- bcc Mo(110) / MnP-type NiSi(010) junction, stacking from bottom to top, 12:3 coincidence cell, strain ≤ 1%, close-packed rows rotated by 22° from one crystal to the next: r²SCAN (remark: an idealized interface) net Bader charge per area of the lower Mo 2.4 e/nm², net Bader charge per area of the upper NiSi -2.4 e/nm²
- cubic PbMgLi2 (space group Fm-3m), r2SCAN-relaxed structure: r2SCAN + Boltzmann transport with a constant relaxation time (remark: this method missed its lab check on Hall coefficients for a constant mean free path; the mean Hall coefficient's sign depends on the scattering that is assumed) ordinary weak-field Hall coefficient at 295 K (negative if electron-like) -1.76 ×10⁻¹⁰ m³/C
- amorphous InGaZnO_x (In/Ga/Zn molar ratio 1/2/1), In atom (with a share of the trapped electrons; neighbours O at 2.09, 2.15, 2.32 and 2.36 Å; nearest metal Ga at 2.67 Å; 1.62 Å from the defect) at an O vacancy (charge 0; the missing O was bonded to 1 In, 2 Ga and 1 Zn; nearest metals Ga at 1.6 Å, In at 1.6 Å, Zn at 1.9 Å, Ga at 3.2 Å and Ga at 3.2 Å): HSE06 ΔSCF on r2SCAN geometries (remark: not checked against measurements; a learned potential made the glass; includes a lasting rearrangement of the glass) core-level In 3d binding-energy shift (relative to its element's mean in the defect-free film) -0.32 eV
- cubic AlY (space group Pm-3m), r2SCAN-relaxed structure: HSE06 ballistic conductance per area (across the (001) plane) 0.325 ×10¹⁵ S/m², ballistic conductance per area (across the (110) plane) 0.333 ×10¹⁵ S/m², ballistic conductance per area (across the (111) plane) 0.330 ×10¹⁵ S/m²
- Sr-doped m-Hf0.5Zr0.5O2 (P21/c), 3.12 cat% Sr, with 1.56% compensating O vacancies, on a (001) polar-phase template at -2% epitaxial strain, in its own energetically favored orientation, one Zr16Hf15SrO63 quasirandom configuration: r²SCAN (remark: not checked against measurements) mean static permittivity (at fixed strain) 18.1, static permittivity normal to the film (at fixed strain, with its long axis along the film's normal and its twofold axis in the film's plane) 15.7, mean optical permittivity 4.69, lowest principal static permittivity (at fixed strain) 15.3, middle principal static permittivity (at fixed strain) 19.3, highest principal static permittivity (at fixed strain) 19.8
- reaction of [VO2(OH)2]⁻ with C2H5NO2 in water to give [VO2(C2H4NO2)(OH)]⁻ and H2O, ligand, in any protonation state: glycinate: r2SCAN-D4/SMD//B3LYP-D4 with 12 explicit outer waters (remark: not checked against measurements, and ωB97M-V/SMD's mean absolute error on binding constants is 1.8 log units) log10 of the equilibrium constant at 25 °C -3.7
- a-TiO2 slab with 4.1 surface OH per nm², Hf(NO3)4 adsorbed, slab cell with a surface area of 1.46 nm²: r2SCAN+rVV10 (remark: one patch of a glass that a learned potential made) change in the cell's dipole moment on adsorption (positive if its positive end points outward) -0.54 e Å, zero-point correction to the adsorption energy 0.08 eV, harmonic entropy of adsorption (250 °C, 1 bar) -234 J/(mol K)
- gas-phase reaction In(OEt)3 + H2O → In(OH)(OEt)2 + EtOH: transition-state theory on r2SCAN-D4//PBE0-D3(BJ) (remark: not checked against measurements; the saddle lies below the separated products; the reactants first form a complex; the barrier from the reactants' complex may be much higher; at the collision or kT/h limit) log10 of the rate per molecule in s⁻¹ under 100 Pa of the co-reactant (300 °C) 6.9
- an isolated pair of neutral C and Ta atoms, lowest electronic state found: scalar-relativistic r2SCAN highest occupied orbital energy (1.1 Å apart) -3.97 eV, highest occupied orbital energy (1.2 Å apart) -4.20 eV, highest occupied orbital energy (1.3 Å apart) -4.52 eV, highest occupied orbital energy (1.4 Å apart) -4.85 eV, highest occupied orbital energy (1.5 Å apart) -5.10 eV
- 4H-SiC (space group P63mc), Ti on Si's site next to a vacancy of Si, 4H polytype, charge -3, spin 1/2, on the hexagonal site of Si and the quasi-cubic site of Si, about C1 symmetry, nucleus: Si with 4 C at 1.83 to 1.91 Å, 1.83 Å from the atom with the most spin, the higher in isotropic coupling's size of 2 such: DD-PBE0 on HSE06 geometries net spin on the atom (in its Voronoi cell) 0.009 electrons
- β-Si3N4 (space group P63/m), Ag on Si's site, net spin 2 μB at charge -1 and 1 μB at charge -2: r²SCAN (remark: such values missed their lab check) emission width at 0 K (electron capture at charge -1) 0.47 eV, emission width at 0 K (hole capture at charge -2) 0.45 eV
- Al(C2H5)2(acac) adsorbed on Al/Sc-terminated Al3Sc(111), acac: acetylacetonate: detailed balance with unit sticking on optB88-vdW//rev-vdW-DF2 (remark: the same calculation in rev-vdW-DF2 missed its lab check on binding energies) log10 of the desorption rate constant in s⁻¹ (200 °C) 3.7, log10 of the desorption rate constant in s⁻¹ (300 °C) 6.5, log10 of the desorption rate constant in s⁻¹ (400 °C) 8.5
- the reaction CH3CHCH* → CH3CCH* + H* on Si-terminated IrSi(011) (axes b < a < c): r2SCAN+rVV10//rev-vdW-DF2 (remark: not checked against measurements) reaction energy (each species adsorbed separately) -0.07 eV
- aqueous conversion of [CuO(H2O)4]⁺ (square pyramidal, triplet) to [Cu(OH)2(H2O)3]⁺ (square pyramidal, singlet), H₂O(l) used to balance the equation: ωB97M-V/SMD//B3LYP-D4 with no outer waters (remark: not checked against measurements) standard Gibbs energy change at 25 °C 19.8 kJ/mol
- hydroxylated monoclinic HfO2(-111), with 2.3 terminal OH, 2.3 bridging OH and 2.3 H2O per nm², reaction O-H* + SiMe3(NMe2) → O-SiMe3* + HNMe2 (first ligand exchange), 1.31 nm² cell: rev-vdW-DF2//r2SCAN+rVV10 (remark: not checked against measurements; includes a rearrangement after desorption; the by-product is still bonded) desorption energy of the gaseous product -0.32 eV
- Sr-Sn co-doped h-BN-like AlN (4.17% Sr, 4.17% Sn of cation sites), constrained to be planar, cell and ions relaxed to zero stress, single Al44Sr2Sn2N48 SQS cell: HSE06 on r2SCAN+rVV10 geometries (remark: not checked against measurements) highest filled level relative to the wurtzite phase's (aligned at the anions) 0.62 eV, lowest empty level relative to the wurtzite phase's (aligned at the anions) 0.13 eV
- hexagonal gallium nitride (GaN) (space group P63mc), edge-type threading dislocation, Burgers vector 1/3⟨11-20⟩, line along [0001], glide plane (1-100), core structure: 8 ring, dipole array with cores 18 Å apart: dielectric-dependent r2SCAN hybrid on r2SCAN geometries (remark: the same calculation in HSE06 missed its lab check) highest filled level above the bulk valence band (with a bulk gap of 3.7 eV) 0.48 eV, lowest empty level above the bulk valence band (with a bulk gap of 3.7 eV) 3.32 eV
- amorphous InGaZnO_x (In/Ga/Zn molar ratio 5/1/6), O atom (bonded to 2 In and 2 Zn; 2.42 Å from the defect) at an O vacancy holding two H (charge +2; as one H on metal and a hydroxyl; the missing O was bonded to 1 In and 3 Zn; nearest metals Zn at 1.8 Å, In at 2.0 Å, Zn at 2.4 Å, Zn at 2.4 Å and In at 3.6 Å): r²SCAN (remark: not checked against measurements; a learned potential made the glass; includes a lasting rearrangement of the glass; without the cell's charged background, about 0.2 eV higher per unit of positive charge; with the core hole its sign may differ) initial-state O 1s binding-energy shift (relative to its element's mean in the defect-free film) 0.28 eV, initial-state O 1s binding-energy shift (relative to the same atom without the defect) 0.64 eV
- one H trapped in an O vacancy in amorphous InGaZnO4, mean over sites, E_F = E_c, versus ½O2 and ½H2: HSE06 (remark: a learned potential made the glass; not checked against measurements) formation energy (charge +1) 3.10 eV
- the reaction CH3C(CH3)OH* → CH3C(CH3)O* + H* on Cu(111): harmonic transition-state theory on optB88-vdW//rev-vdW-DF2 (remark: the same calculation in rev-vdW-DF2 missed its lab check on barriers) log10 of the forward rate constant in s⁻¹ (200 °C) 11.9, log10 of the forward rate constant in s⁻¹ (300 °C) 12.4, log10 of the forward rate constant in s⁻¹ (400 °C) 12.8, log10 of the backward rate constant in s⁻¹ (300 °C, per site at unit coverages) 5.3
- 4-layer stack of H-MoTe2 in AbA BcB AbA BcB stacking, registry given bottom first, anions in caps: rev-vdW-DF2 (remark: not checked against measurements) lattice constant (fixed at the lone layer's) 3.523 Å, interlayer binding energy (per interface) 22.77 meV/Å², electrostatic potential step (vacuum above minus below) -58.2 mV, out-of-plane 2D polarization (positive upward) -0.515 pC/m
- S-decorated O vacancy near the interface of amorphous SiO2 on amorphous InGaZnO4, within non-crystalline InGaZnO4, 0.8 Å from interface no. 1: TASK (remark: one site in one model; a metastable level in HSE06; the glass itself may hold the carrier; includes a wider rearrangement of the stack; an unsure charge correction; the same calculation in HSE06 missed its lab check) transition level above valence band of amorphous InGaZnO4 (+4/+3) 0.87 eV
- gas-phase reaction Rh2Cl2(PF3)4 → 2 RhCl(PF3)2: RPBE//PBE0-D3(BJ) (remark: not checked against measurements) dissociation enthalpy at 298 K 144.9 kJ/mol
- polar orthorhombic (Pca21) ZrO2 with Ce on 3.12% of the cation sites, stress-free, one quasi-random Zr31CeO64 cell, single domain, axis 1 the long one and 3 along the polarization as counted from fluorite: r2SCAN+rVV10 (remark: not checked against measurements) piezoelectric constant e33 -1.73 C/m², piezoelectric constant e31 -1.66 C/m², piezoelectric constant e32 -1.92 C/m², piezoelectric constant e15 -0.24 C/m², piezoelectric constant e24 0.73 C/m²
- argutite (germanium dioxide), V_Ge center, charge -2, spin 1, about Ci symmetry, nucleus: Ge with 6 O at 1.85 to 1.90 Å, 1.9 Å from the atom with the most spin, mean of 2 alike: PBEsol on HSE06 geometries quadrupole coupling eQVzz/h of ⁷³Ge 10.5 MHz, net spin on the atom (in its Voronoi cell) -0.007 electrons
- Σ99 (557)[1-10] symmetric tilt grain boundary in diamond-cubic Ge: r²SCAN (remark: a lower structure may exist; may depend on the cell's size) shortest Ge-Ge distance 2.38 Å
- clean C54-TiSi2(001), C atom (bonded to 2 H, C and S) of intact adsorbed BuSH, θ = 0.64 nm⁻²: PBEsol ΔSCF on r2SCAN+rVV10 geometries (remark: not checked against measurements; the thin slab distorts; the surface is metastable, as it has a lower form) core-level C 1s binding-energy shift (relative to C bonded to 2 H, C and S in gaseous BuSH, after adding the adsorbate-free surface's work function) -1.80 eV
- AlN(10-10), with one OH on each top Al and one H on each top N, after adsorbing 1.1 HF per nm², reaction HF(g) → HF(surface, split or whole), A = 0.93 nm² per surface cell: rev-vdW-DF2//r2SCAN+rVV10 (remark: not checked against measurements; a rebuilt layer, which a real surface needn't reach; the starting surface has a lower form) mean reaction energy (from zero up to this coverage) -2.37 eV
- amorphous InGaZnO_x (In/Ga/Zn molar ratio 10/1/1), O atom (bonded to 2 In and 1 Ga; to 3 In and 1 Ga without the defect; 2.27 Å from the defect) at an O vacancy (charge 0; the missing O was bonded to 2 In and 1 Ga; nearest metals In at 1.7 Å, In at 1.8 Å, Ga at 2.2 Å, In at 3.6 Å and Zn at 3.8 Å): HSE06 on r2SCAN geometries (remark: such values missed their lab check; a learned potential made the glass; it may ionize in a larger cell) quadrupole coupling C_Q of ¹⁷O 5.73 MHz
- the gas-phase addition VOCl3 + BH3 → VH(BH2O)Cl3: ωB97X-D3(BJ) Hirshfeld charge on the V in the first reactant 0.45 e, B-H distance (reacting bond in the second reactant) 1.20 Å, B-H Mayer bond order (reacting bond in the second reactant) 0.98, Hirshfeld charge on the B in the second reactant 0.18 e
- Mo(NMe2)4 adsorbed on bare Cu2O(111), undissociated, 0.81 molecules/nm²: r2SCAN+rVV10 (remark: partly dissociated, with a bond stretched by over 18%) net Bader charge on the adsorbate 0.16 e, vacuum level shift on adsorption -1.14 eV, magnitude of the adsorbate's Hirshfeld spin moment 1.86 μB
- cubic indium phosphide (InP) (space group F-43m), pure shear stress on the (111) plane in the [-1-12] direction: r²SCAN (remark: past the first instability in r2SCAN) lowest phonon frequency (over a small supercell's wavevectors without the translations, negative if imaginary, at 31.5% shear strain) 0.96 THz